Q: What does HSE06 hybrid DFT give for HfZrTi2Ta4Ge4 (space group Amm2, no. 38) (under an applied pressure of 8 GPa)?
A: The volume is 17.0 Å³/atom.

Q: What does r²SCAN+rVV10 give for Hf3Ti3Fe4Ni2 (space group I4/mmm, no. 139)?
A: The volume is 14.1 Å³/atom.